DFT results

| Compound | Symmetry | Functional | Result |
|---|---|---|---|
| tetragonal BeHgTe2 | P-4m2 | r2SCAN+rVV10 | shear modulus 22.1 GPa; E 58.1 GPa; Poisson ratio 0.31; D_calc 6.88 g/cm³; K 51.3 GPa; Ranganathan–Ostoja-Starzewski anisotropy index 0.50 |
| triclinic CoGd6Cl10 | P-1 | r2SCAN+rVV10 | average atomic basin volume of gadolinium from Bader analysis 18.3 Å³; average atomic basin volume of cobalt from Bader analysis 27.5 Å³; average atomic basin volume of chlorine from Bader analysis 32.4 Å³ |
| trigonal Pt2Ba5O9 | P321 | DFT (r2SCAN) | mn* parallel to the (001) plane 7.3 m₀; c-axis electron effective mass 4.7 m₀ |
| orthorhombic YbRb2Te2 | Ibam | r2SCAN+rVV10 | ΔHf -1.38 eV atom⁻¹ |
| tetragonal Ga3ZnNi4Sc2 | P-4m2 | DFT (r2SCAN) | 3d orbital population per Sc atom (occupied states) 1.8; occupied Sc 3d band center relative to the Fermi level -2.14 eV; 3d orbital population per Ni atom (occupied states) 8.9; occupied Ni 3d band center relative to the Fermi level -2.02 eV; 3d orbital population per Zn atom (occupied states) 9.9; occupied Zn 3d band center relative to the Fermi level -7.56 eV |
| rhombohedral YLa3Ba3Se8 | R-3m | hybrid DFT (HSE06) | calculated band gap 0.00 eV |
| tetragonal SnBa3O5 | I4/mcm | r2SCAN shifted to the HSE06 gap | static index of refraction (electronic only) 1.92; optical dielectric constant 3.70; real part of the complex refractive index at 589 nm 1.96; long-wavelength birefringence 0.006; birefringence at 589 nm 0.006; Abbe no. 31 |
| hexagonal Ga3CoCa2 | P63/mmc | DFT (r2SCAN) | DOS at EF 0.42 per eV per atom |
| Fe3PdN | Pm-3m | DFT (r2SCAN) | 11 component of the elastic stiffness tensor in Voigt notation 256 GPa; 12 component of the elastic stiffness tensor in Voigt notation 181 GPa; 44 component of the elastic stiffness tensor in Voigt notation 54.9 GPa |
| monoclinic Ag4Mg7Ca3 | C2/m | DFT (r2SCAN) | 4d orbital population per Ag atom (occupied states) 9.9; occupied Ag 4d band center relative to the Fermi level -5.29 eV |
| tetragonal Sn3Zn4MgBa2 | P-4m2 | DFT (r2SCAN) | imaginary part of the interband dielectric function at 3 eV 19; imaginary part of the interband dielectric function at 5 eV 5.5 |
| tetragonal MnCr2B2 | P4/mbm | DFT (r2SCAN) | magnetic moment per atom 0.00 μ_B/atom |
| rhombohedral AlCr3Hf2 | R-3m | DFT (r2SCAN) | Cr quadrupolar coupling constant CQ (absolute value) 6.94 MHz; frequency of the uppermost Cr NQR line 3.66 MHz; EFG Vzz (Al) -1.23 ×10²¹ V/m²; quadrupole asymmetry parameter for aluminum 0.42; Al quadrupolar coupling constant CQ (absolute value) 4.38 MHz; frequency of the uppermost Al NQR line 1.27 MHz |
| AuHI | Fmmm | r2SCAN+rVV10 | atomic volume 23.2 Å^3/atom |
| monoclinic Sn2Ba3P4 | P21/c | r2SCAN+rVV10 | shear modulus 26.2 GPa; E 65.4 GPa; Poisson ratio 0.25; D_calc 4.65 g/cm³; K 43.0 GPa; Ranganathan–Ostoja-Starzewski anisotropy index 0.93 |
| monoclinic Ag2NaK3P2 | Pm | r2SCAN+rVV10 | ΔE_hull 19 meV/atom; cohesive energy (E_coh) 2.58 eV atom⁻¹; D_calc 3.32 g/cm³ |